First-principles data

[PET-OMat-S (machine-learned potential)] TiGeAs in I4mm: elastic modulus C44 = 91.80 GPa, Poisson's ratio ν_H in the Hill approximation = 0.195, polycrystalline P-wave velocity = 5.629 km/s, polycrystalline transverse sound velocity = 3.466 km/s, elastic Debye temperature θ_D = 447.6 K
[PBEsol+SOC] barium triselenide (BaSe₃) in C2/m (remark: doubtful: it includes the strain energy of another functional's geometry): E_form = -1.02 eV/atom
[r2SCAN] Zn2CuAl3 in P-3m1: mean atomic volume = 14.6 A^3/atom
[LDA+SOC] ordered Ta₀.₅Nb₀.₅TiC in P3m1 (remark: doubtful: it includes the strain energy of another functional's geometry): E_form = -0.59 eV/atom
[r²SCANh] PbCd3S4 in Cm, on the lattice of PbCd3Se4: theoretical band gap = 1.88 eV
[PBEsol] Ga6P4AsSb in P3m1: compression modulus = 73 GPa
[r2SCAN] PbCdSn₂Se₄ in C2/m: theoretical minimum vertical band gap = 0.836 eV
[SCAN] Pt₃Si in Pm3̄m: theoretical band gap = 0.00 eV
[PBEsol] Mg₂CdHgZn₂Te₆ in P2, +2.4% biaxial strain in the (001) plane (remark: without LO-TO splitting): highest-frequency Γ mode without LO–TO splitting = 251 cm⁻¹
[BEEF-vdW] rhombohedral antimony telluride in R3̄m, +1.2% shear strain between [11-20] and [0001]: strain energy E_s = 0.225 meV atom⁻¹, τ_shear = 0.169 GPa
[rMS-RPBEl] Rb₂FeRuO₆ in R3m: electronic density of states near the Fermi level (within about 0.4 eV) = 0.218 states/eV per atom, spin polarisation of the electronic states near the Fermi level = -15.93 %, highest spin moment of any atom = 1.417 μ_B
[AM05] Pb₂Ag₂SeTeF₂ in P4mm: compression modulus = 65 GPa
[PBEsol] Ti6AlSn in P4/mmm: lowest zone-center optical phonon frequency (negative if imaginary) = 119.2 cm⁻¹
[PET-OMAD-S (machine-learned potential)] Cd₅ZnSeS₃Te₂ in Cm, -1% biaxial strain in the (010) plane: mean atomic volume = 27.0 A^3/atom
[LDA] Hf₂AlSi₂ in Immm, -1.6% biaxial strain in the (010) plane: theoretical band gap = 0.00 eV
[HSE12s] NaHgSbSe₄ in I4̄: electron effective mass m* = 0.34 m0